First-principles data

Within HSEsol+SOC, orthorhombic hafnium monoboride in No. 63 is found to have a density of states within about 0.2 eV of the Fermi energy of 0.323 states/eV per atom and a mean carrier speed at the Fermi energy of 6.527 10⁵ m/s.

trigonal MgTiCu2Ga2 in No. 164 was studied in DFT (PBEsol), where its enthalpy of formation equals -0.32 eV/atom.

Within MACE-MPA-0 (machine-learned potential), Sc3TiZn4 in P4/mmm (remark: without LO-TO splitting) is found to have a maximum zone-center phonon frequency (no LO-TO splitting) of 196 cm⁻¹.

monoclinic In3BAsSb3 in No. 6 was studied in DFT (PBEsol), where its bulk modulus K equals 51 GPa.

Within r2SCAN+D3(BJ), cubic Zr3TiO in No. 221 is found to have a volume of 17.7 Å3/atom.

rhombohedral Si2GeSn in No. 166 was studied in r2SCAN+SOC, where its density of states within about 0.2 eV of the Fermi energy equals 0.019 states/eV per atom.

CoNiAgIr in Pmm2 was studied in r2SCAN meta-GGA, where its volume equals 13.7 Å3/atom.

Within HSE06 hybrid DFT, GeIn2S2Te2 in R3m (on the lattice of SnIn2S2Te2) is found to have a calculated electronic band gap of 0.00 eV.

Within DFT (PBEsol), orthorhombic TiAgB in No. 63 (biaxial ε_∥ = +1.2%, (100) plane) is found to have a density of states within about 0.2 eV of the Fermi energy of 0.422 states/eV per atom, a strain energy of 2.804 meV per atom and an average of the two in-plane principal stresses (tension taken as positive) of 2.957 GPa.

Within PET-OMAD-S (machine-learned potential), Sc2TiN in Immm (on the lattice of Sc2ZrN) (remark: without LO-TO splitting) is found to have a maximum zone-center phonon frequency (no LO-TO splitting) of 541 cm⁻¹.

orthorhombic ZrPtGa2 in No. 63 was studied in r2SCAN meta-GGA, where its density of states within about 0.4 eV of the Fermi energy equals 0.382 states/eV per atom.

Within r2SCAN meta-GGA, cubic Ta2CrRu in No. 225 (remark: without LO-TO splitting) is found to have a maximum zone-center phonon frequency (no LO-TO splitting) of 277 cm⁻¹.

Within r2SCAN meta-GGA, Cd4SnSiO8 in P2/m (remark: doubtful) is found to have a harmonic mean of the directional hole effective masses of 5.152 m_0.

monoclinic CdCu2GeTeSe3 in No. 8 was studied in r2SCAN meta-GGA (remark: without LO-TO splitting), where its maximum zone-center phonon frequency (no LO-TO splitting) equals 254 cm⁻¹.

rhombohedral GaAl6Sb4As3 in No. 160 was studied in DFT (PBEsol), where its enthalpy of formation equals -0.22 eV/atom.

orthorhombic TiSi2C3 in No. 25 was studied in PET-OMAD-S (machine-learned potential), where its bulk modulus K equals 192 GPa.